PET-OMat-S (machine-learned potential) run on Ti4MoIr3 (I4/mmm) (remark: without LO-TO splitting) finished: highest zone-center phonon frequency = 340 cm-1